Simulation summary

compound; symmetry; case; functional; result
Au4Ag; R-3m; (10-11) facet, 9.9 Å slab; DFT (PBEsol); work function φ 5.05 eV
Bi3SbTe6; -; neutral antisite tellurium on the bismuth sublattice (site 1 of 3) in a sheet, relative to the pure elements, supercell of 20 atoms; DFT (LDA); energy of formation 1.14 eV
MgCo6Si2Ge4; P-6m2; -; PET-OMat-S (machine-learned potential); formation enthalpy -0.30 eV per atom
MoWO6; P4mm; -; DFT (PBEsol); formation enthalpy -2.07 eV per atom